First-principles data

Q: What does r²SCAN give for interstitial S in ScRhAl5 (P4/mmm)?
A: The binding energy for single-S insertion is -1.01 eV, the volume occupied by a single inserted S atom is 16.6 Å3 and the change in the cell's net magnetic moment due to a single sulfur interstitial is 0.00 Bohr magnetons.